According to r2SCAN meta-GGA, intermetallic BaMgIn (P4/nmm) has a ρλ figure of merit along the worst transport axis of 243 ×10⁻¹⁶ Ω m². According to r2SCAN+rVV10, AgTa<sub>2</sub>S<sub>4</sub> (silver tantalum sulfide) (P3m1) has a ρλ figure of merit along the worst transport axis of 387 ×10⁻¹⁶ Ω m². At the r2SCAN meta-GGA level, Hf (P6<sub>3</sub>/mmc) shows a ρλ figure of merit along the worst transport axis of 11.0 ×10⁻¹⁶ Ω m². At the r2SCAN meta-GGA level, intermetallic FeNi<sub>3</sub>Zn<sub>2</sub> (P4/mmm) shows a ρλ figure of merit along the worst transport axis of 15.2 ×10⁻¹⁶ Ω m². According to r2SCAN meta-GGA, TiV<sub>2</sub>Si<sub>6</sub> (titanium vanadium silicide) (C222) has a ρλ figure of merit along the worst transport axis of 21.6 ×10⁻¹⁶ Ω m². At the r2SCAN meta-GGA level, In4RhNiSr2 (Amm2) shows a ρλ figure of merit along the worst transport axis of 24.1 ×10⁻¹⁶ Ω m². At the r2SCAN+rVV10 level, Sr<sub>2</sub>PdAs<sub>3</sub> (strontium palladium arsenide) (Fmmm) shows a ρλ figure of merit along the worst transport axis of 84.4 ×10⁻¹⁶ Ω m². At the r2SCAN meta-GGA level, epsilon-NbN (P6<sub>3</sub>/mmc) shows a ρλ figure of merit along the worst transport axis of 8.13 ×10⁻¹⁶ Ω m². At the r2SCAN meta-GGA level, Cu4Au4Sn (I4/m) shows a ρλ figure of merit along the worst transport axis of 12.8 ×10⁻¹⁶ Ω m². At the r2SCAN meta-GGA level, intermetallic Nb<sub>2</sub>MnRu<sub>3</sub> (P6<sub>3</sub>/mmc) shows a ρλ figure of merit along the worst transport axis of 20.2 ×10⁻¹⁶ Ω m². According to r2SCAN meta-GGA, Mg6Ni5Rh (Cmmm) has a ρλ figure of merit along the worst transport axis of 17.0 ×10⁻¹⁶ Ω m² and a transport spin polarization P<sub>t</sub> of 4 %. According to r2SCAN meta-GGA, intermetallic Zr<sub>3</sub>In (I4/mmm) has a ρλ figure of merit along the worst transport axis of 33.3 ×10⁻¹⁶ Ω m². According to r2SCAN meta-GGA, intermetallic PdCuAg<sub>2</sub> (P4/mmm) has a ρλ figure of merit along the worst transport axis of 10.7 ×10⁻¹⁶ Ω m². At the r2SCAN meta-GGA level, intermetallic Ti<sub>3</sub>Co<sub>2</sub>In<sub>3</sub> (P-62m) shows a ρλ figure of merit along the worst transport axis of 36.4 ×10⁻¹⁶ Ω m². At the r2SCAN+rVV10 level, La<sub>2</sub>PtP (lanthanum platinum phosphide) (R-3m) shows a ρλ figure of merit along the worst transport axis of 21.2 ×10⁻¹⁶ Ω m². According to r2SCAN meta-GGA, intermetallic Ca<sub>6</sub>PdPt<sub>5</sub> (Cmmm) has a ρλ figure of merit along the worst transport axis of 34.4 ×10⁻¹⁶ Ω m².